First-principles data

r2SCAN+rVV10 gives Al5CuTe8 (C2) a volume of 30.1 Å³/atom.
r2SCAN meta-GGA predicts that Al2Fe15Zr2 (R-3m) has a mean Bader basin volume (Zr) of 14.6 Å³, a mean Bader basin volume (Fe) of 13.6 Å³ and a mean Bader basin volume (Al) of 9.8 Å³.
r2SCAN+rVV10 predicts that Pa2RbBr8 (P-1) has a formation energy of -1.73 eV/atom.
r2SCAN meta-GGA predicts that Mg3CaGe2 (C2/m) has an absorption of a small sphere in water (400 to 700 nm) of 10 μm²/μm³ and an absorption of a small sphere in water (700 to 1350 nm) of 3.1 μm²/μm³.
r2SCAN+rVV10 gives IrLa6Cl11 (C2/m) a volume of 27.7 Å³/atom.
r2SCAN+rVV10 predicts that LaCaSe2 (P4/mmm) has a bulk modulus of 65 GPa.
r2SCAN meta-GGA gives Tm2Na2B2TeO10 (P2_1/c) an elastic constant (C44) of 48.9 GPa, an elastic constant (C55) of 47.8 GPa, an elastic constant (C66) of 51.2 GPa, an elastic constant (C15) of -2.9 GPa, an elastic constant (C25) of 9.6 GPa and an elastic constant (C35) of -35.1 GPa.
r2SCAN meta-GGA gives Cr2V4Ge3C3 (C2/c) a nearest neighbours (V–C) of 2.02 Å, a nearest neighbours (Cr–C) of 2.04 Å and a nearest neighbours (Cr–Ge) of 2.57 Å.
r2SCAN+rVV10 predicts that UAg3Ca2Se6 (C2/m) has an energy above hull of 31 meV/atom, a cohesive energy of 4.20 eV/atom, a density of 6.51 g/cm³ and a formation energy with spin-orbit coupling of -1.190 eV/atom.
r2SCAN+rVV10 predicts that TiGaBa2Te5 (Cmc2_1) has a hole mass (along a) of 1.3 m_e and a hole mass (along c) of 32 m_e.
r2SCAN meta-GGA gives chalcopyrite GaAgS2 a bulk over shear modulus of 3.38, a longitudinal sound speed of 4.52 km/s, a transverse sound speed of 2.08 km/s, a mean sound speed of 2.35 km/s, a Debye temperature of 251 K and a minimum lattice thermal conductivity of 0.63 W/(m K). Experimentally, it has a Debye temperature of 255 K (single crystal).
HSE06 hybrid DFT predicts that Be2SnAs3 (Cc) has a calculated band gap of 0.00 eV.
r2SCAN+rVV10 gives PdH2S4O14 (P2_1/c) a volume of 12.0 Å³/atom.
r2SCAN meta-GGA gives YMgSn (Pnma) a mean Bader basin volume (Y) of 19.2 Å³, a mean Bader basin volume (Mg) of 8.2 Å³ and a mean Bader basin volume (Sn) of 48.8 Å³.
r2SCAN+rVV10 shifted to the HSE06 gap predicts that Pa2CaSr3P6 (C2/m) has a refractive index at long wavelengths of 3.19, an electronic permittivity of 10.2, a refractive index at 589 nm of 4.14, a birefringence at long wavelengths of 0.207, a birefringence at 589 nm of 0.826 and an onset of direct absorption at 1 per μm of 1.71 eV.
r2SCAN meta-GGA gives Fe2La2S5 (Cmc2_1) a mean Bader charge (La) of 1.92 e, a mean Bader charge (Fe) of 1.03 e and a mean Bader charge (S) of -1.18 e.
r2SCAN meta-GGA predicts that CuPt6Rh (C2/m) has a magnetisation of 0.22 T and a spin polarisation at Fermi level of -7 %.
r2SCAN meta-GGA predicts that Rh2Ni4Co3 (C2/m) has a mean Bader charge (Co) of 0.27 e, a mean Bader charge (Ni) of 0.01 e and a mean Bader charge (Rh) of -0.41 e.
HSE06 hybrid DFT gives V2GaMn2Se8 (Imm2) a calculated gap of one spin of 1.03 eV.
r2SCAN meta-GGA gives CuAu5Bi4 (I4) a volume of 22.6 Å³/atom.
r2SCAN meta-GGA gives Zn3CuLa2 (Pmm2) a colour CIELAB (L*) of 84, a colour CIELAB (a*) of -4, a colour CIELAB (b*) of 8 and a colour CIELAB (C*) of 8.
r2SCAN meta-GGA gives AuMo4Nb5 (P4/mmm) a nearest neighbours (Nb–Mo) of 2.73 Å and a nearest neighbours (Nb–Au) of 2.88 Å.
r2SCAN+rVV10 gives Ba6Pt2Au (P-31m) a bulk modulus of 15 GPa.
r2SCAN meta-GGA gives Ca2AgAuP2 (P-6m2) a volume of 20.8 Å³/atom.